{"formula": "(100) Ni2DyGe2 surface", "sg": "No. 139", "case": "8.1 Å film", "xc": "r²SCAN", "spin polarisation near the Fermi level [%]": -37.85, "largest local spin magnetic moment μ_spin [μ_B]": 4.747}
{"formula": "(0001) Hg3Eu surface", "sg": "No. 194", "case": "5.0 Å film", "xc": "r²SCAN", "remark": "not the ground state; doubtful", "spin polarisation near the Fermi level [%]": 25.37}
{"formula": "(100) Ru2HoGe2 surface", "sg": "No. 139", "case": "8.4 Å film", "xc": "PBEsol", "spin polarisation near the Fermi level [%]": -46.98, "largest local spin magnetic moment μ_spin [μ_B]": 3.611}
{"formula": "(110) ZnPt5Co4 surface", "sg": "No. 123", "case": "5.7 Å film", "xc": "r²SCAN", "remark": "doubtful", "spin polarisation near the Fermi level [%]": -53.37}
{"formula": "Al2Pd", "sg": "No. 225", "case": "substitutional Mn on the Al site, 1 in 32", "xc": "PBEsol", "spin polarisation near the Fermi level [%]": -2.70, "net μ_spin per cell [μ_B]": 3.861, "largest local spin magnetic moment μ_spin [μ_B]": 3.765}
{"formula": "(110) AgAuMn surface", "sg": "No. 107", "case": "11.8 Å film", "xc": "PBEsol", "spin polarisation near the Fermi level [%]": -25.90, "largest local spin magnetic moment μ_spin [μ_B]": 4.098}
{"formula": "NiRb3O2", "sg": "No. 136", "xc": "PBEsol", "remark": "doubtful", "spin polarisation near the Fermi level [%]": -98.22}
{"formula": "Sc3MgS", "sg": "No. 221", "case": "substitutional Mn on the Mg site, 1 in 8", "xc": "BLYP", "spin polarisation near the Fermi level [%]": -3.77, "net μ_spin per cell [μ_B]": 3.291, "largest local spin magnetic moment μ_spin [μ_B]": 3.759}
{"formula": "Fe2CaSiP", "sg": "No. 107", "case": "neutral Si vacancy, 25-atom cell", "xc": "MS1", "spin polarisation near the Fermi level [%]": -9.05, "largest local spin magnetic moment μ_spin [μ_B]": 2.059}
{"formula": "(100) NiCaO3 surface", "sg": "No. 140", "case": "10.1 Å film", "xc": "HSE06", "spin polarisation near the Fermi level [%]": 100, "largest local spin magnetic moment μ_spin [μ_B]": 0.987}
{"formula": "In3Se4", "sg": "R-3m", "case": "Er substituting for In (6-fold site), 1 in 12", "xc": "rVV10", "spin polarisation near the Fermi level [%]": -37.70, "net μ_spin per cell [μ_B]": 2.62, "largest local spin magnetic moment μ_spin [μ_B]": 2.570}
{"formula": "Co2Cu9Sb", "sg": "No. 164", "xc": "TM", "remark": "not the ground state", "spin polarisation near the Fermi level [%]": -34.52, "largest local spin magnetic moment μ_spin [μ_B]": 1.750}
{"formula": "V3Zr4N7", "sg": "No. 160", "case": "substitutional S on the N site (site 7 of 7), 14.3% S", "xc": "r²SCAN", "spin polarisation near the Fermi level [%]": 49.57, "largest local spin magnetic moment μ_spin [μ_B]": 1.779}
{"formula": "NiPd3", "case": "(0001) slab, about 9 Å thick, with Pt for the outermost Pd", "xc": "PBEsol", "spin polarisation near the Fermi level [%]": -57.91, "largest local spin magnetic moment μ_spin [μ_B]": 0.904}
{"formula": "face-centered cubic nickel", "case": "substitutional W, 1 in 27", "xc": "LDA", "spin polarisation near the Fermi level [%]": -39.89, "largest local spin magnetic moment μ_spin [μ_B]": 0.547}
{"formula": "Rh5Ta4", "case": "(100) slab, about 8 Å thick ({110} on the underlying cubic axes), with Co for the outermost Rh", "xc": "r²SCAN", "spin polarisation near the Fermi level [%]": -11.42}
{"formula": "(100) CoLuH3 surface", "sg": "No. 63", "case": "5.3 Å film", "xc": "r²SCAN", "remark": "doubtful", "spin polarisation near the Fermi level [%]": -6.37}
{"formula": "Cu2Au8Mn", "case": "(110) slab, about 8 Å thick (on the ordered crystal's own axes), with Ag for the outermost Au", "xc": "r²SCAN", "remark": "doubtful", "spin polarisation near the Fermi level [%]": 2.01}
{"formula": "(100) Al5Co2Ta surface", "sg": "No. 139", "case": "5.8 Å film", "xc": "PBEsol", "remark": "doubtful", "spin polarisation near the Fermi level [%]": -24.43}
{"formula": "Co2Rh", "sg": "No. 227", "case": "substitutional Ir on the Rh site, 1 in 8", "xc": "LDA", "remark": "doubtful: the average over energy may be far from the value at the Fermi level itself, and can even change the other way", "spin polarisation near the Fermi level [%]": -46.31}
{"formula": "(110) Ni4CoFe5 surface", "sg": "No. 123", "case": "5.2 Å film", "xc": "r²SCAN", "remark": "doubtful", "spin polarisation near the Fermi level [%]": -60.10}
{"formula": "CoRu2Sc3", "sg": "No. 12", "case": "substitutional Fe on the Ru site, 1 in 8", "xc": "r2SCAN+rVV10", "spin polarisation near the Fermi level [%]": -28.35, "largest local spin magnetic moment μ_spin [μ_B]": 3.122}
{"formula": "(010) Cu7Co surface", "sg": "No. 11", "case": "3.7 Å film", "xc": "PBEsol", "remark": "doubtful", "spin polarisation near the Fermi level [%]": -51.03}
{"formula": "V2Mo2S5Se3", "sg": "No. 1", "case": "substitutional In on the Mo site (next to 3 S and 3 Se), 1 in 4", "xc": "r2SCAN+D3(BJ)-ATM", "spin polarisation near the Fermi level [%]": -5.04, "largest local spin magnetic moment μ_spin [μ_B]": 0.950}
{"formula": "NiPt4Fe3", "sg": "No. 51", "case": "substitutional Cu on the Fe site (site 2 of 3), 1 in 12", "xc": "r²SCAN", "spin polarisation near the Fermi level [%]": -47.57, "net μ_spin per cell [μ_B]": 45.49, "largest local spin magnetic moment μ_spin [μ_B]": 3.412}
{"formula": "Fe3Sr4LiO12", "sg": "No. 229", "xc": "HSE06", "remark": "doubtful", "spin polarisation near the Fermi level [%]": -41.03}
{"formula": "(110) Cu4AgCo surface", "sg": "No. 99", "case": "3.7 Å film", "xc": "HSE06", "remark": "doubtful", "spin polarisation near the Fermi level [%]": -2.54}
{"formula": "VPt3S8", "sg": "P-3m1", "case": "Nb substituting for Pt (site 1 of 2), 1 in 9", "xc": "r2SCAN+rVV10", "remark": "doubtful: the run may have ended in a false, metastable or unconverged electronic or spin state", "spin polarisation near the Fermi level [%]": 29.31, "net μ_spin per cell [μ_B]": 2.422}
{"formula": "FePd5", "case": "(010) film, about 11 Å thick, with Ni for the outermost Pd", "xc": "HSE03", "spin polarisation near the Fermi level [%]": -41.43, "largest local spin magnetic moment μ_spin [μ_B]": 3.699}
{"formula": "VW3S4Te4", "sg": "No. 156", "xc": "PBEsol", "spin polarisation near the Fermi level [%]": -20.53, "largest local spin magnetic moment μ_spin [μ_B]": 0.971}
{"formula": "VMoW2Se8", "sg": "No. 25", "case": "neutral Se vacancy (site 4 of 4), 24-atom cell", "xc": "v2-sregTM", "spin polarisation near the Fermi level [%]": 9.04, "net μ_spin per cell [μ_B]": 1.8, "largest local spin magnetic moment μ_spin [μ_B]": 0.792}
{"formula": "Sr2FeNiO6", "sg": "Fm-3m", "case": "neutral Ni vacancy, 40-atom cell", "xc": "r2SCAN+rVV10", "remark": "doubtful", "spin polarisation near the Fermi level [%]": -40.42}